Calculated properties

## cubic Ca4Rh7P6 in Im-3m, #229
r2SCAN results
formation energy: -1.01 eV/atom

## tetragonal NbIr3In2 in P4/mmm, #123
r2SCAN results
quadrupole coupling size (In): 78.7 MHz
highest NQR line (In): 13.1 MHz